Computed values

Calculations on Fe6 O12 Sr4 Te1 (I-43m) with HSE06 yield a calculated band gap of 3.43 eV.
Calculations on Al1 N1 V3 (Cmcm) with r2SCAN yield a calculated band gap of 0.00 eV.